First-principles data

crystal & system & method & remark & adsorption energy (negative if bound) [eV] \\
\hline
CH₄ on am-HfO₂ with a surface OH concentration of 6.7×10¹⁴ cm⁻² & associative (non-dissociative) adsorption at 0.84 nm⁻² & RPBE-D3//r2SCAN+rVV10 & not checked against measurements; one small patch, and a learned potential made the glass & -0.33 \\
MoOCl₄ adsorbed on Si-CH₃-terminated a-SiO₂ (4.1 Si-CH₃ nm⁻²) & associative (non-dissociative) adsorption at 0.69 nm⁻² & r2SCAN+rVV10 & not checked against measurements; one small patch, and a learned potential made the glass & -0.54 \\
MoF₆ adsorbate on a fluorinated α-Al₂O₃(0001) slab, 15.3 bridging F atoms/nm² & associative (non-dissociative) adsorption at 0.73 nm⁻² & RPBE-D3//r2SCAN+rVV10 & not checked against measurements & -0.23 \\
hexafluorobutadiene adsorbed on amorphous InGaZnO4 with 6.9 OH per nm² & associative (non-dissociative) adsorption at 0.86 nm⁻² & RPBE-D3//r2SCAN+rVV10 & not checked against measurements; electrons probably enter the slab's conduction band, so it's sensitive to the cell and method; a lower structure may have been missed; one small patch, and a learned potential made the glass; the surface is metastable, as it has a lower form; a bond of the surface opens & -1.75 \\